Simulation summary

[r2SCAN meta-GGA] CrB-type HfAl, (001) surface plane, slab: large: r²SCAN adsorption energy of F = -2.63 eV
[r2SCAN meta-GGA] monoclinic BaSrCu4Te4 (P21/m): theoretical energy band gap = 0.93 eV